Simulation summary

| Formula | Space group | System | Theory | Result |
|---|---|---|---|---|
| CaSc<sub>2</sub>Pd<sub>3</sub> | P4/mmm, tetragonal | with the lattice vectors of CaSc<sub>2</sub>Ni<sub>3</sub> | r²SCAN+rVV10 | density of states N(E) averaged over approximately E<sub>F</sub> ± 0.2 eV 0.515 states/eV per atom |
| Ge3Sn3C2 | R3m | - | DFT-r2SCAN | density 6.123 g cm⁻³; mean nearest-neighbor separation 2.248 Å; unit-cell edge length a 3.448 Å; lattice parameter c 47.25 Å; average distance from the Sn site to its 4 nearest neighbors 2.980 Å |
| antiperovskite Mn3ZnN | Pm-3m | - | DFT-PBEsol | spin polarisation of the electronic states near the Fermi level -12.15 %; frequency of the highest optical mode at Γ in the computed cell 655.0 cm⁻¹ |
| KSe<sub>8</sub> | I-4m2, tetragonal | - | MACE-MPA-0 (machine-learned potential) | frequency of the highest optical mode at Γ in the computed cell 261.4 cm⁻¹ |